Computed values

orthorhombic intermetallic AlNiCu2 in Pmm2
functional: GGA-PBEsol
volume per atom: 12 Å3/atom

orthorhombic strontium cadmium oxide (Sr2CdO3) in Imm2, (001) biaxial strain, ε = +0.8%
functional: AM05
strain energy per atom: 1.208 meV/atom
mean biaxial stress (tension positive): 1.504 GPa

RuGe in R-3m
functional: r2SCAN+SOC
enthalpy of formation: 0.2 eV atom⁻¹

cubic Na3TeF in Pm-3m, under 4 GPa
functional: GGA-PBEsol
remark: without LO-TO splitting
top zone-centre optical mode: 310 cm⁻¹

monoclinic ordered Hf0.5ZrTi0.5N in Pm
functional: r²SCAN
enthalpy of formation: -1.4 eV atom⁻¹

BTaO4 in F-43m
functional: MS0
enthalpy of formation: -2.7 eV atom⁻¹

monoclinic magnesium molybdenum selenide (MgMoSe4) in C2/c
functional: r2SCAN+rVV10
volume per atom: 24 Å3/atom

rhombohedral ordered Ga0.4Al0.6P0.2As0.8 in R3m
functional: B3LYP
calculated smallest direct gap: 2.032 eV

tetragonal ordered Zn0.5Hg0.5Te in P-4m2
functional: HSE06
calculated smallest direct gap: 0.939 eV

tetragonal Al5P2AsBi2 in I-4m2
functional: GGA-PBEsol
incompressibility: 63 GPa

BC8 elemental silicon, shear strain of +5.4% between the [001] and [110] directions
functional: r²SCAN
strain energy per atom: 12.30 meV/atom
σ_shear: 3.993 GPa

monoclinic intermetallic Pt5Pd in P2/m
functional: HSE06
near-Fermi-level density of states (DOS, window half-width ≈ 0.4 eV): 1.139 states/eV per atom

tetragonal titanium zirconium vanadium germanide (Ti4Zr3VGe4) in I-42m
functional: HSE12s+SOC
volume per atom: 18 Å3/atom

orthorhombic barium zinc aluminum germanide (BaZn2AlGe) in Imm2
functional: vdW-DF-C09
near-Fermi-level density of states (DOS, window half-width ≈ 0.2 eV): 0.283 states/eV per atom

trigonal CdZn2S2Te in P3m1
functional: GGA-PBEsol
elastic stiffness coefficient c33: 108.8 GPa
elastic stiffness coefficient c44: 20.38 GPa
Hill-averaged Poisson ratio: 0.327
polycrystalline longitudinal sound velocity: 4.272 km/s
isotropic aggregate VS: 2.168 km/s
θD^el: 251.3 K

trigonal tungsten silicide (W2Si) in P-3m1
functional: BEEF-vdW
near-Fermi-level density of states (DOS, window half-width ≈ 0.2 eV): 0.694 states/eV per atom
mean Fermi speed: 6.066 10⁵ m/s
direction-averaged Drude plasma frequency: 7.305 eV
bare in-plane plasma frequency ωp,ab: 6.899 eV
unscreened plasma frequency along c: 8.056 eV
(ρλ)_avg over directions: 6.408 10⁻¹⁶ Ω m²

ZrGe3Si2N8 in R-3m
functional: PET-OMat-S (machine-learned potential)
volume per atom: 10 Å3/atom

Cu2GaTlS4 in I-42m
functional: GGA-PBEsol
shear modulus (VRH average): 28.42 GPa
E_Hill: 75.81 GPa
elastic stiffness coefficient c11: 99.12 GPa
elastic stiffness coefficient c12: 64.36 GPa
elastic stiffness coefficient c13: 64.94 GPa
elastic stiffness coefficient c33: 97.77 GPa

orthorhombic ordered Rb0.5K0.5BrF in Cmcm, (100) biaxial strain, ε = +3%
functional: r²SCAN
distance from fluorine to the furthest atom in its first coordination sphere: 2.888 Å
(100) out-of-plane strain: -1.866 %

trigonal magnesium yttrium nickel silicide (MgYNi2Si2) in P-3m1
functional: r²SCAN
volume per atom: 16 Å3/atom

tetragonal intermetallic ZrRh2Cu in P4/mmm
functional: rev-vdW-DF2
lowest zone-center optical phonon frequency (negative if imaginary): 137.8 cm⁻¹

TaVIr6Al4 in I4/mmm
functional: r²SCAN
remark: without LO-TO splitting
top zone-centre optical mode: 402 cm⁻¹

hexagonal niobium titanium ruthenium carbide (NbTiRuC) in P-6m2
functional: r2SCAN+SOC
near-Fermi-level density of states (DOS, window half-width ≈ 0.2 eV): 0.566 states/eV per atom

rhombohedral Zr2GeC in R3m, lattice parameters set to Ti2GeC values
functional: r²SCAN
near-Fermi-level density of states (DOS, window half-width ≈ 0.2 eV): 0.363 states/eV per atom
mean Fermi speed: 5.650 10⁵ m/s